Computed values

- Na-Bi compound Na₃Bi (space group Fm-3m), (110)-oriented surface, thickness t = 8.1 Å: DFT (PBEsol) γ_surf 0.4 J m⁻²
- 1T-PtSe₂: DFT (PBEsol) density of states within about 0.4 eV of the Fermi energy 0.261 states/eV per atom
- Ta₁₂S₁₂AsSe₁₁ (space group P31m): DFT-LDA (remark: doubtful) density of states within about 0.4 eV of the Fermi energy 0.666 states/eV per atom
- 3C-SiC (space group F-43m), (110) surface, 7.8 Å film, hydrogen-capped: optB88-vdW valence band maximum below the vacuum level 5.4 eV
- LaB₆ (lanthanum boride) (space group Pm-3m), point defect Sr_La, site fraction 1/8: DFT (PBEsol) density of states within about 0.4 eV of the Fermi energy 0.129 states/eV per atom
- rock-salt MgS (space group Fm-3m), (001)-oriented surface, thickness t = 10.4 Å: r2SCAN meta-GGA γ_surf 0.5 J m⁻²
- Ti2Ga (space group P63/mmc), Sn substituting for Ga, 1 in 12: PET-OMat-S (machine-learned potential) ΔE_sub 0.3 eV
- S (space group Pm-3m): PBEsol+D3(BJ) density of states within about 0.4 eV of the Fermi energy 0.437 states/eV per atom
- InGaTe2 (space group P63mc): PBE+D3(BJ) cell parameter a 4.177 angstrom, c-axis length 17.13 angstrom, ρ_calc 5.643 g cm⁻³, mean nearest-neighbour distance 2.689 angstrom, mean layer spacing 8.565 angstrom
- Ta₂CN (space group Imm2): DFT (PBEsol) ρ_calc 14.69 g cm⁻³, mean nearest-neighbour distance 2.217 angstrom, average distance from C to its 6 nearest neighbors 2.234 angstrom, average distance from N to its 6 nearest neighbors 2.236 angstrom
- WTeMo2O12 (space group P4): PET-MAD-S 1.6 (machine-learned potential) V/N 13 Å³ per atom
- Si₂GeC (space group Cm), (010)-oriented surface, thickness t = 3.4 Å: optB88-vdW (remark: doubtful: it includes the strain energy of another functional's geometry) γ_surf 0.6 J m⁻²